Calculated properties

Ge₃Si₃C₄ (Imm2, No. 44)
functional: PET-OMat-S (machine-learned potential)
remark: without LO-TO splitting
highest zone-center phonon: 713 cm⁻¹

Nb9Cu (Cmmm)
functional: PET-OMat-S (machine-learned potential)
remark: without LO-TO splitting
highest zone-center phonon: 220 cm⁻¹

Ca₂Cu₃PdGe₂P₂ (C2, No. 5)
functional: PET-OMat-S (machine-learned potential)
remark: without LO-TO splitting
highest zone-center phonon: 314 cm⁻¹

Cu₄Al₃ (R3, No. 146)
functional: PET-MAD-S 1.6 (machine-learned potential)
remark: without LO-TO splitting
highest zone-center phonon: 357 cm⁻¹